Simulation summary

Q: What does HSE06 give for Al3As6In4LiTe2 in P-4m2?
A: The computed lowest direct bandgap is 1.47 eV and the computed band gap including spin-orbit coupling is 1.31 eV.

Q: What does r²SCAN give for AgGa7Gd8O24(0 1 1) surface in P2_1/c?
A: The surface energy γ is 1.4 J/m2.

Task: estimate the PBEsol result for the (10-1) surface of RhZr24O47 in P1.
Answer: surface energy γ 1.4 J/m2

Q: What does r²SCAN give for Al2CaGd2Li4N6 in C2/m?
A: The ΔEf is -1.2 eV/atom.

Q: What does r²SCAN give for LaPd2Sb2 in P4/nmm?
A: The ΔEf is -1.0 eV/atom.

Q: What does r²SCAN give for F30GeHfMg4Sn4 in P1?
A: The shear modulus μ is 25 GPa and the Young's modulus is 52 GPa.

Task: estimate the HSE06 result for CsF5Si in C2.
Answer: computed lowest direct bandgap 7.98 eV

Q: What does r2SCAN0 give for Ba7Ca8LiO16 in P1?
A: The largest local moment is 0.85 μ_B and the volume magnetization μ0M is 0.02 T.

Q: What does r²SCAN give for AlLaO12Ti3Zn3 in R-3?
A: The atomic volume is 11 Å^3/atom.

Q: What does r2SCAN+rVV10 give for B6O12Tc in P-1?
A: The incompressibility is 57 GPa.

Task: estimate the r²SCAN result for the (110) surface of In3(PO4)2 in I-43d (remark: may be polar).
Answer: surface energy γ 0.8 J/m2

Q: What does r2SCAN+rVV10 give for In8Mg3S16Zn in Pm?
A: The incompressibility is 77 GPa.

Q: What does r2SCAN+rVV10 give for GePtZn in F-43m?
A: The incompressibility is 139 GPa.

Q: What does r²SCAN give for Au7Zn(0 0 1) surface in I4/mmm?
A: The surface energy γ is 1.0 J/m2.

Task: estimate the r2SCAN+rVV10 result for CaHfO8Rb4Y2 in Cmce.
Answer: net spin moment 0.0 Bohr magnetons per atom

Task: estimate the r²SCAN result for NiCu3Al4 in Im-3m.
Answer: atomic volume 13 Å^3/atom